PBEsol predicts that Pd substituting for Al in RuAl2 in I4/mmm (1 in 18) has a calculated E_LUMO − E_HOMO of 0.000 eV. PBEsol predicts that the point defect V_{As}^0 (site 3 of 4) in In3Ga3As4Sb2 in #6 (simulation box of 24 atoms) has a calculated E_LUMO − E_HOMO of 0.000 eV. r2SCAN+D3(BJ) predicts that the point defect O_{N} (site 2 of 3) in Ga6Al2N3As5 in #1 (substitution level 1/6) has a calculated E_LUMO − E_HOMO of 0.000 eV. PBEsol predicts that F substituting for O in antiperovskite Sr3SnO in Pm-3m (1 in 7) has a calculated E_LUMO − E_HOMO of 0.000 eV.